Computed values

crystal & space group & theory & result \\
\hline
SrPu(PO$_{4}$)$_{2}$ & C2/m & DFT-HSE06 & computed band gap 3.0 eV \\
LaPt$_{2}$Ga$_{5}$ & Immm & DFT-r2SCAN & mean Bader basin volume (La) 22.5 Å³; mean Bader basin volume (Pt) 23.9 Å³; mean Bader basin volume (Ga) 15.7 Å³ \\
PF5 & P63/mmc & r2SCAN+rVV10 & nearest neighbours (P–F) 1.54 Å \\
La$_{2}$Fe$_{2}$O$_{3}$S$_{2}$ & I4/mmm & DFT-r2SCAN & electrons per atom (filled shells, O 2p) 4.8; band centre from the valence band top (filled shells, O 2p) -3.91 eV; electrons per atom (filled shells, S 3p) 4.9; band centre from the valence band top (filled shells, S 3p) -3.26 eV \\